Simulation summary

Br7Ge3Tl (#12) | r2SCAN+rVV10 | EFG tensor eigenvalue Vzz for Tl: -8.22 ×10²¹ V/m² | ηQ(Tl): 0.36
As2CaCuY (#186) | r2SCAN | atomic volume: 21.9 Å^3/atom
Nb3Ru4Sc (#47) | r2SCAN | EFG tensor eigenvalue Vzz for Sc: -1.03 ×10²¹ V/m² | ηQ(Sc): 0.57 | magnitude of CQ(Sc): 5.49 MHz | highest NQR transition frequency for Sc: 1.14 MHz
Bi2CuMnS5 (#36) | r2SCAN | ΔHf: -0.49 eV/atom
AlGaPt4 (#63) | r2SCAN | EFG tensor eigenvalue Vzz for Ga: 0.59 ×10²¹ V/m² | ηQ(Ga): 0.30 | magnitude of CQ(Ga): 2.44 MHz | highest NQR transition frequency for Ga: 1.24 MHz | EFG tensor eigenvalue Vzz for Al: 3.38 ×10²¹ V/m² | ηQ(Al): 0.57
Co2O12RuSr6 (#12) | r2SCAN+U | saturation magnetic polarisation Js: 0.25 T | spin polarisation P(EF): 100 %
Co5InSe8 (#12) | r2SCAN | shortest Co–Se distance: 2.33 Å | shortest In–Se distance: 3.29 Å
CuNi4Y (#187) | r2SCAN | shear modulus of elasticity: 73.1 GPa | Young's modulus of elasticity: 190 GPa | Poisson coefficient: 0.30 | ρ: 7.97 g/cm^3 | bulk modulus B: 156 GPa | universal anisotropy index A^U: 0.08
ErHO12P4 (#14) | r2SCAN | K/μ: 1.23 | longitudinal acoustic velocity: 4.82 km/s | S-wave velocity VS: 3.01 km/s | Debye-averaged speed of sound: 3.32 km/s | T_Debye: 424 K | minimum lattice thermal conductivity κ_min: 1.1 W/m·K
HfSe6V2 (#12) | r2SCAN+rVV10 | bulk elastic modulus: 36 GPa
PdScZnZr (#99) | r2SCAN | mean atoms-in-molecules (AIM) charge on Sc: 1.52 e | mean atoms-in-molecules (AIM) charge on Zr: 1.32 e | mean atoms-in-molecules (AIM) charge on Pd: -1.65 e | mean atoms-in-molecules (AIM) charge on Zn: -1.19 e
alpha-WB (I41/amd) | r2SCAN | DOS at the Fermi level: 0.28 per eV per atom
Y3RuAg2 (P4/mmm) | r2SCAN | shortest Y–Ru distance: 2.96 Å | shortest Y–Ag distance: 3.11 Å
AgBa2Sn4Zn3 (#115) | r2SCAN | bulk elastic modulus: 51 GPa
P3SSe2Y6 (#12) | r2SCAN | mean atoms-in-molecules (AIM) charge on Y: 1.79 e | mean atoms-in-molecules (AIM) charge on P: -2.05 e | mean atoms-in-molecules (AIM) charge on Se: -1.51 e | mean atoms-in-molecules (AIM) charge on S: -1.58 e
Ba3BiO9Ru2 (#164) | r2SCAN | mean atoms-in-molecules (AIM) charge on Ba: 1.59 e | mean atoms-in-molecules (AIM) charge on Bi: 2.03 e | mean atoms-in-molecules (AIM) charge on Ru: 1.94 e | mean atoms-in-molecules (AIM) charge on O: -1.19 e
C11H7NO6 (#2) | r2SCAN+rVV10 | electron effective mass me* (14° off the b-axis): 2.5 m_e | effective mass of electrons at an angle of 17° to the crystallographic c axis: 20 m_e | effective electron mass at 17° to the a* axis: 25 m_e
GaLaSr (#63) | r2SCAN | shear modulus of elasticity: 15.9 GPa | Young's modulus of elasticity: 38.8 GPa | Poisson coefficient: 0.22 | ρ: 4.41 g/cm^3 | bulk modulus B: 22.7 GPa | universal anisotropy index A^U: 0.52
GdCrSO6 (P-31c) | r2SCAN+U | shortest S–O distance: 1.68 Å | shortest Cr–O distance: 1.96 Å | shortest Gd–O distance: 2.32 Å
Au2RhY (#119) | r2SCAN | 450 nm reflectance: 53 % | 550 nm reflectance: 55 % | 633 nm reflectance: 55 % | 650 nm reflectance: 55 %
SrCaSn (Pnma) | HSE06 | calculated energy band gap: 0.67 eV
Ir3Ru4 (#176) | r2SCAN | atomic volume: 13.8 Å^3/atom
Ca3Y5 (P4/mmm) | r2SCAN (remark: metallic, and in good metals electrons carry most of the heat) | K/μ: 1.41 | longitudinal acoustic velocity: 4.18 km/s | S-wave velocity VS: 2.52 km/s | Debye-averaged speed of sound: 2.79 km/s | T_Debye: 250 K | minimum lattice thermal conductivity κ_min: 0.46 W/m·K
AlNiPt2 (#225) | r2SCAN | magnetic moment: 0.11 μB/atom